First-principles data

With r2SCAN on HSE06 geometries, we obtain for gold on the hafnium site in monoclinic HfO2 (charge 0, spin 1/2, about C1 symmetry, nucleus: Au with 4 O at 1.94 to 2.01 Å, part of the defect, 3.01 Å from the atom with the most spin) (remark: transition-metal guests' couplings missed their lab check; this charge is never the stable one) an isotropic hyperfine parameter a for ¹⁹⁷Au of 6.30 MHz and a gold-197 anisotropic hf parameter b (A∥ = a + 2b) of 0.62 MHz.

With HSE, we obtain for gold on the silicon site in β-Si3N4 (charge -2, spin 1/2, about C1 symmetry, nucleus: Au with 4 N at 2.04 to 2.16 Å, part of the defect and with the most spin) (remark: transition-metal guests' couplings missed their lab check; the orbital term is left out, and may be large) an isotropic hyperfine parameter a for ¹⁹⁷Au of -54.6 MHz and a gold-197 anisotropic hf parameter b (A∥ = a + 2b) of 23.5 MHz.

Calculations on Au on Si's site next to interstitial O in diamond cubic Si [Fd-3m] (charge 0, spin 1/2, about Cs symmetry, nucleus: Au with 4 Si at 2.37 to 2.43 Å, part of the defect, 2.42 Å from the atom with the most spin) with DD-PBE0 on HSE06 geometries (remark: transition-metal guests' couplings missed their lab check) yield an isotropic hyperfine parameter a for ¹⁹⁷Au of -38.6 MHz and a gold-197 anisotropic hf parameter b (A∥ = a + 2b) of 17.8 MHz.

With DD-PBE0 on HSE06 geometries, we obtain for gold on the gallium site in InGaZnO4 [P2/m, no. 10] (Ga and Zn ordered in rows, charge +1, spin 1/2, about Cs symmetry, nucleus: Au with 5 O at 1.98 to 2.24 Å, part of the defect, 2.24 Å from the atom with the most spin) (remark: transition-metal guests' couplings missed their lab check; the orbital term is left out, and may be large) an isotropic hyperfine parameter a for ¹⁹⁷Au of -25.8 MHz and a gold-197 anisotropic hf parameter b (A∥ = a + 2b) of 13.0 MHz.